Calculated properties

[optB88-vdW] In2Ti2O7 (C2/m, no. 12), -1% biaxial strain parallel to (001): energy relative to the unstrained cell = 1.661 meV/atom, mean in-plane stress, positive in tension = -1.909 GPa
[DFT (PBEsol)] Sn2Ge3S2Se3 (R3m, no. 160), uniaxial ε_[0001] = -2.25%, ε_⊥ = 0 (remark: doubtful: it relaxed to a cell whose proportions differ from the given one's by over 8%): energy relative to the unstrained cell = 2.206 meV/atom, uniaxial stress, positive in tension = -1.468 GPa